Formula & Case & Method & Remark & Result \\
\hline
Br-terminated Si(111) with one Br per top-layer Si atom & etch step (*Si)3SiBr + HBr(g) → (*Si)2SiBr2 + *SiH (HBr breaking the Si-Si back bond), 1.15 nm² cell & rev-vdW-DF2//r2SCAN+rVV10 & not checked against measurements & adsorption energy before reaction (negative if bound) -0.17 eV; reaction energy (from the separated reactants to the product) 2.33 eV \\
α-cristobalite SiO2(101) with 4.9 single silanols per nm² & reaction O-H* + SiMe3Cl → O-SiMe3* + HCl (first ligand exchange), 1.63 nm² cell & r2SCAN+rVV10 & not checked against measurements & adsorption energy before reaction (negative if bound) -0.56 eV; reaction energy (from the separated reactants to the separated products) -0.24 eV; reaction energy (from the separated reactants to the separated products, at the best site found) -0.30 eV; reaction energy (from the separated reactants to the adsorbed products, before desorption) -0.56 eV; desorption energy of the gaseous product 0.32 eV \\